First-principles data

With r²SCAN, we obtain for Y4Ga6Al7 (space group Im-3m) a spectral reflectance R(λ) at 450 nm of 68 %, a spectral reflectance R(λ) at 550 nm of 69 %, a spectral reflectance R(λ) at 633 nm of 72 % and a spectral reflectance R(λ) at 650 nm of 72 %.
With r²SCAN, we obtain for CaLaAg₂ (space group Fm3̄m) a spectral reflectance R(λ) at 450 nm of 45 %, a spectral reflectance R(λ) at 550 nm of 42 %, a spectral reflectance R(λ) at 633 nm of 37 % and a spectral reflectance R(λ) at 650 nm of 40 %.
Calculations on PrPtAl (space group Pnma) with r²SCAN yield a spectral reflectance R(λ) at 450 nm of 48 %, a spectral reflectance R(λ) at 550 nm of 52 %, a spectral reflectance R(λ) at 633 nm of 56 % and a spectral reflectance R(λ) at 650 nm of 57 %.
Calculations on spinel CuRh₂S₄ (space group Fd3̄m) with r²SCAN yield a spectral reflectance R(λ) at 450 nm of 47 %, a spectral reflectance R(λ) at 550 nm of 41 %, a spectral reflectance R(λ) at 633 nm of 41 % and a spectral reflectance R(λ) at 650 nm of 41 %.
With r²SCAN, we obtain for MgFeRh2 (space group Fm-3m) a spectral reflectance R(λ) at 450 nm of 62 %, a spectral reflectance R(λ) at 550 nm of 60 %, a spectral reflectance R(λ) at 633 nm of 59 % and a spectral reflectance R(λ) at 650 nm of 59 %.
Calculations on Sr₂Zn₂Al (space group Immm) with r²SCAN yield a spectral reflectance R(λ) at 450 nm of 53 %, a spectral reflectance R(λ) at 550 nm of 64 %, a spectral reflectance R(λ) at 633 nm of 63 % and a spectral reflectance R(λ) at 650 nm of 62 %.
With r²SCAN, we obtain for Y2In5Ga (space group Pbam) a spectral reflectance R(λ) at 450 nm of 69 %, a spectral reflectance R(λ) at 550 nm of 73 %, a spectral reflectance R(λ) at 633 nm of 71 % and a spectral reflectance R(λ) at 650 nm of 71 %.
With r²SCAN, we obtain for RhAg₂Zn₃ (space group Cmmm) a spectral reflectance R(λ) at 450 nm of 41 %, a spectral reflectance R(λ) at 550 nm of 57 %, a spectral reflectance R(λ) at 633 nm of 66 % and a spectral reflectance R(λ) at 650 nm of 68 %.
With r²SCAN, we obtain for Zr2IrCu (space group Pmc21) a spectral reflectance R(λ) at 450 nm of 49 %, a spectral reflectance R(λ) at 550 nm of 51 %, a spectral reflectance R(λ) at 633 nm of 54 % and a spectral reflectance R(λ) at 650 nm of 54 %.
With r²SCAN, we obtain for GaTi₄N₃ (space group P6₃/mmc) a spectral reflectance R(λ) at 450 nm of 51 %, a spectral reflectance R(λ) at 550 nm of 66 %, a spectral reflectance R(λ) at 633 nm of 67 % and a spectral reflectance R(λ) at 650 nm of 66 %.
Calculations on TiPd₄Au₄ (space group I4/mmm) with r²SCAN yield a spectral reflectance R(λ) at 450 nm of 67 %, a spectral reflectance R(λ) at 550 nm of 63 %, a spectral reflectance R(λ) at 633 nm of 70 % and a spectral reflectance R(λ) at 650 nm of 70 %.
With r²SCAN, we obtain for YNi₅P₂ (space group Immm) a spectral reflectance R(λ) at 450 nm of 42 %, a spectral reflectance R(λ) at 550 nm of 50 %, a spectral reflectance R(λ) at 633 nm of 55 % and a spectral reflectance R(λ) at 650 nm of 56 %.
Calculations on SrAgTe2Se4 (space group I-42m) with r2SCAN+rVV10 yield a spectral reflectance R(λ) at 450 nm of 42 %, a spectral reflectance R(λ) at 550 nm of 49 %, a spectral reflectance R(λ) at 633 nm of 52 % and a spectral reflectance R(λ) at 650 nm of 52 %.
With r²SCAN, we obtain for MnAgZn₆ (space group P4/mmm) a spectral reflectance R(λ) at 450 nm of 64 %, a spectral reflectance R(λ) at 550 nm of 66 %, a spectral reflectance R(λ) at 633 nm of 68 % and a spectral reflectance R(λ) at 650 nm of 69 %.
Calculations on La3NiAl4 (space group Pmmn) with r²SCAN yield a spectral reflectance R(λ) at 450 nm of 55 %, a spectral reflectance R(λ) at 550 nm of 58 %, a spectral reflectance R(λ) at 633 nm of 57 % and a spectral reflectance R(λ) at 650 nm of 58 %.
With r²SCAN, we obtain for Pd2Pt5Cu2 (space group C2/m) a spectral reflectance R(λ) at 450 nm of 66 %, a spectral reflectance R(λ) at 550 nm of 71 %, a spectral reflectance R(λ) at 633 nm of 74 % and a spectral reflectance R(λ) at 650 nm of 74 %.
Calculations on TiMnFe (space group Imma) with r²SCAN yield a spectral reflectance R(λ) at 450 nm of 54 %, a spectral reflectance R(λ) at 550 nm of 61 %, a spectral reflectance R(λ) at 633 nm of 62 % and a spectral reflectance R(λ) at 650 nm of 62 %.
Calculations on Y3RhPt2InSn2 (space group Amm2) with r²SCAN yield a spectral reflectance R(λ) at 450 nm of 48 %, a spectral reflectance R(λ) at 550 nm of 49 %, a spectral reflectance R(λ) at 633 nm of 46 % and a spectral reflectance R(λ) at 650 nm of 46 %.
Calculations on La₄Co₂Cu (space group Cmcm) with r²SCAN yield a spectral reflectance R(λ) at 450 nm of 61 %, a spectral reflectance R(λ) at 550 nm of 61 %, a spectral reflectance R(λ) at 633 nm of 63 % and a spectral reflectance R(λ) at 650 nm of 63 %.
Calculations on Y₃Zn₂In₉ (space group Immm) with r²SCAN yield a spectral reflectance R(λ) at 450 nm of 66 %, a spectral reflectance R(λ) at 550 nm of 65 %, a spectral reflectance R(λ) at 633 nm of 65 % and a spectral reflectance R(λ) at 650 nm of 66 %.
Calculations on ZrTi₃C₂Sb₂ (space group P3m1) with r²SCAN yield a spectral reflectance R(λ) at 450 nm of 42 %, a spectral reflectance R(λ) at 550 nm of 51 %, a spectral reflectance R(λ) at 633 nm of 57 % and a spectral reflectance R(λ) at 650 nm of 57 %.
With r2SCAN+rVV10, we obtain for La5Sb2AsN (space group P4/mmm) a spectral reflectance R(λ) at 450 nm of 32 %, a spectral reflectance R(λ) at 550 nm of 34 %, a spectral reflectance R(λ) at 633 nm of 31 % and a spectral reflectance R(λ) at 650 nm of 29 %.
With r²SCAN, we obtain for HfTaIr (space group Pmmn) a spectral reflectance R(λ) at 450 nm of 49 %, a spectral reflectance R(λ) at 550 nm of 54 %, a spectral reflectance R(λ) at 633 nm of 56 % and a spectral reflectance R(λ) at 650 nm of 57 %.
With r²SCAN, we obtain for La₂Ru₃Si₅ (space group Ibam) a spectral reflectance R(λ) at 450 nm of 41 %, a spectral reflectance R(λ) at 550 nm of 45 %, a spectral reflectance R(λ) at 633 nm of 46 % and a spectral reflectance R(λ) at 650 nm of 46 %.
With r²SCAN, we obtain for A15 V₃Pd a spectral reflectance R(λ) at 450 nm of 59 %, a spectral reflectance R(λ) at 550 nm of 67 %, a spectral reflectance R(λ) at 633 nm of 69 % and a spectral reflectance R(λ) at 650 nm of 69 %.
With r²SCAN, we obtain for Sr₆MgAg₅ (space group Immm) a spectral reflectance R(λ) at 450 nm of 51 %, a spectral reflectance R(λ) at 550 nm of 42 %, a spectral reflectance R(λ) at 633 nm of 39 % and a spectral reflectance R(λ) at 650 nm of 40 %.
Calculations on Y₂RhB₁₀ (space group Pbam) with r²SCAN yield a spectral reflectance R(λ) at 450 nm of 38 %, a spectral reflectance R(λ) at 550 nm of 40 %, a spectral reflectance R(λ) at 633 nm of 39 % and a spectral reflectance R(λ) at 650 nm of 39 %.
With r²SCAN, we obtain for Dy₂Cu₂In (space group P4/mbm) a spectral reflectance R(λ) at 450 nm of 47 %, a spectral reflectance R(λ) at 550 nm of 44 %, a spectral reflectance R(λ) at 633 nm of 53 % and a spectral reflectance R(λ) at 650 nm of 54 %.
With r²SCAN, we obtain for Sr5ZnIn4 (space group P4/mmm) a spectral reflectance R(λ) at 450 nm of 60 %, a spectral reflectance R(λ) at 550 nm of 59 %, a spectral reflectance R(λ) at 633 nm of 61 % and a spectral reflectance R(λ) at 650 nm of 62 %.
Calculations on Zr₅CSb₃ (space group P6₃/mcm) with r²SCAN yield a spectral reflectance R(λ) at 450 nm of 50 %, a spectral reflectance R(λ) at 550 nm of 49 %, a spectral reflectance R(λ) at 633 nm of 52 % and a spectral reflectance R(λ) at 650 nm of 52 %.
Calculations on CaZnSi (space group Pnma) with r²SCAN yield a spectral reflectance R(λ) at 450 nm of 57 %, a spectral reflectance R(λ) at 550 nm of 55 %, a spectral reflectance R(λ) at 633 nm of 49 % and a spectral reflectance R(λ) at 650 nm of 49 %.
With r²SCAN, we obtain for La₃RhPd₂Sn₃ (space group P6̄2m) a spectral reflectance R(λ) at 450 nm of 49 %, a spectral reflectance R(λ) at 550 nm of 49 %, a spectral reflectance R(λ) at 633 nm of 51 % and a spectral reflectance R(λ) at 650 nm of 52 %.